DFT results

Q: What does vdW-DF3-opt1 give for BaMg4Ga2Si (P4/mmm, No. 123)?
A: The V/N is 23.4 A^3/atom.